r2SCAN meta-GGA gives scheelite-type LuVO4 (+2.25% shear strain between [001] and [100]) a directionally averaged hole effective mass (harmonic mean) of 2.108 m₀, a ΔE vs. the undeformed cell of 1.193 meV atom⁻¹ and a shear stress of 1.431 GPa.
r2SCAN meta-GGA gives La4Ti3O12 in #148 (-2% biaxial strain in the (11-20) plane) a directionally averaged hole effective mass (harmonic mean) of 1.213 m₀, a ΔE vs. the undeformed cell of 10.23 meV atom⁻¹ and a ⟨σ∥⟩ (tension positive) of -6.566 GPa.
r2SCAN meta-GGA gives alpha-Zn2V2O7 in C2/c (at 4.5 GPa) a directionally averaged hole effective mass (harmonic mean) of 2.583 m₀.
r²SCAN+D3(BJ) gives ordered Cd0.375Hg0.625O in #1 (at 8 GPa) (remark: doubtful) a directionally averaged hole effective mass (harmonic mean) of 1.153 m₀.
rVV10 gives NO2 in P-1 (at 3 GPa) (remark: doubtful) a directionally averaged hole effective mass (harmonic mean) of 0.981 m₀.
r²SCAN+D3(BJ)-ATM gives CaZnV2O7 in C2 a directionally averaged hole effective mass (harmonic mean) of 2.387 m₀.
TASK predicts that GaPO4 in #180 (remark: doubtful) has a directionally averaged hole effective mass (harmonic mean) of 3.522 m₀.
r²SCAN+rVV10 predicts that Si2H7NS in #9 (+1.5% biaxial strain in the (001) plane) (remark: doubtful) has a directionally averaged hole effective mass (harmonic mean) of 1.854 m₀.
r²SCAN+D3(BJ) predicts that BeNa2F4 in #121 has a directionally averaged hole effective mass (harmonic mean) of 4.211 m₀.
r2SCAN meta-GGA gives Cr2P2O7 in #14 (on the lattice of Co2P2O7) (remark: doubtful) a directionally averaged hole effective mass (harmonic mean) of 3.759 m₀.
MGGAC gives Mg2CdSn3O6 in #8 (+6.75% shear strain between [100] and [010]) a directionally averaged hole effective mass (harmonic mean) of 0.951 m₀.
rVV10 predicts that AuGaBrI3 in P1 has a directionally averaged hole effective mass (harmonic mean) of 0.616 m₀.
r2SCAN meta-GGA predicts that YLuAl2O6 in P-3m1 (+1% uniaxial strain along [1-100]) has a directionally averaged hole effective mass (harmonic mean) of 1.267 m₀, a ΔE vs. the undeformed cell of 0.576 meV atom⁻¹ and a longitudinal stress in uniaxial tension (+) or compression (−) of 1.857 GPa.
r²SCAN+rVV10 gives Fr2NiH4 in #139 (at 4.5 GPa) (remark: doubtful) a directionally averaged hole effective mass (harmonic mean) of 6.115 m₀.
r2SCAN meta-GGA gives CdPb4S4Se in #160 (+2.25% uniaxial strain along [11-20], other dimensions held) a directionally averaged hole effective mass (harmonic mean) of 0.264 m₀, a ΔE vs. the undeformed cell of 3.164 meV atom⁻¹ and a longitudinal stress in uniaxial tension (+) or compression (−) of 1.798 GPa.
r2SCAN meta-GGA predicts that C16H28N2S2Zn in C2 has a directionally averaged hole effective mass (harmonic mean) of 2.438 m₀.
r2SCAN meta-GGA gives BeCdSe2 in I-42d a directionally averaged hole effective mass (harmonic mean) of 0.414 m₀, a Hill shear modulus of 29.63 GPa, a Young's modulus E in the Hill approximation of 77.08 GPa, a C11 of 97.15 GPa and a C12 of 52.47 GPa.
DFT (PBEsol) predicts that Mg5ZnS4TeSe in #6 has a directionally averaged hole effective mass (harmonic mean) of 0.515 m₀.
DFT (PBEsol) gives Cd2Hg3ZnS6 in #8 (remark: doubtful: the gap is so narrow that the bands may be inverted) a directionally averaged hole effective mass (harmonic mean) of 0.144 m₀.
DFT (PBEsol) predicts that GaAl3BP5 in #160 (+1% biaxial strain in the (10-10) plane) has a directionally averaged hole effective mass (harmonic mean) of 0.304 m₀, a ΔE vs. the undeformed cell of 2.191 meV atom⁻¹ and a ⟨σ∥⟩ (tension positive) of 1.895 GPa.
PBEsol+D3(BJ) predicts that C4O6 in #14 (remark: doubtful) has a directionally averaged hole effective mass (harmonic mean) of 5.396 m₀.
r²SCAN+D3(BJ) gives C12H16CdN2S8 in #12 (+1.6% biaxial strain in the (010) plane, other dimensions held) (remark: doubtful) a directionally averaged hole effective mass (harmonic mean) of 2.992 m₀.
HSE06 hybrid DFT gives C3H6MoN2O6 in P21/m (remark: doubtful) a directionally averaged hole effective mass (harmonic mean) of 4.889 m₀.
AK13 gives BaAs in P-6m2 a directionally averaged hole effective mass (harmonic mean) of 0.821 m₀.
DFT (PBEsol) gives TiSiO4 in #88 (+1.5% uniaxial strain along [110]) (remark: doubtful) a directionally averaged hole effective mass (harmonic mean) of 1.391 m₀.
r2SCAN meta-GGA gives BeTiIrAl in F-43m a directionally averaged hole effective mass (harmonic mean) of 0.577 m₀, a Hill shear modulus of 78.88 GPa, a Young's modulus E in the Hill approximation of 208.0 GPa, a C11 of 235.5 GPa and a C12 of 169.3 GPa.
DFT-LDA predicts that COTe in R3m has a directionally averaged hole effective mass (harmonic mean) of 1.316 m₀, a Hill shear modulus of 6.33 GPa, a Young's modulus E in the Hill approximation of 15.93 GPa, a C11 of 14.18 GPa and a C12 of 5.82 GPa.
WC predicts that Ni2In-type BaF2 (at 4 GPa) has a directionally averaged hole effective mass (harmonic mean) of 2.150 m₀ and a median of the energy distribution of optical transitions of 12.56 eV.
r²SCAN+D3(BJ) predicts that MoSeTe in #186 has a directionally averaged hole effective mass (harmonic mean) of 1.061 m₀.
r2SCAN meta-GGA gives Sc2Se2Te in #71 (-1% biaxial strain in the (001) plane) a directionally averaged hole effective mass (harmonic mean) of 0.247 m₀, a ΔE vs. the undeformed cell of 2.149 meV atom⁻¹ and a ⟨σ∥⟩ (tension positive) of -1.288 GPa.
TASK predicts that wurtzite ZnO (+0.75% shear strain between [11-20] and [1-100]) has a directionally averaged hole effective mass (harmonic mean) of 0.744 m₀. In the lab, unstrained ZnO (P63mc) shows a hole mass of 0.59 m_e (overall value).
r2SCAN meta-GGA predicts that MgPbHg2Te4 in I-42m has a directionally averaged hole effective mass (harmonic mean) of 0.558 m₀, a C11 of 41.49 GPa, a C12 of 32.89 GPa, a C13 of 30.99 GPa and a C33 of 41.77 GPa.